Calculated properties

PBEsol predicts that B substituting for Si (site 2 of 2) in HfZrSi2O8 (I-4m2) (1 in 8) has a total spin moment per cell of 1 μB and a highest spin magnetic moment among all atomic sites of 0.144 μB.
PBE predicts that CuAg3Br4 (No. 215) has a calculated density of 5.025 g/cc, a mean nearest-neighbour distance of 2.577 Å, a cell parameter a of 6.158 Å, an average distance from Ag to its 4 nearest neighbors of 2.733 Å and an average distance from Cu to its 4 nearest neighbors of 2.484 Å.
PBE gives a (11-20) slab of Mg2Sn2As3 (No. 160) (4.0 Å thin film) (remark: doubtful) a DOS within ~0.2 eV of EF of 0.189 states/eV per atom.
r2SCAN predicts that body-centered cubic Ra has a DOS within ~0.2 eV of EF of 1.129 states/eV per atom and a Fermi-surface average of vF of 4.003 10⁵ m/s.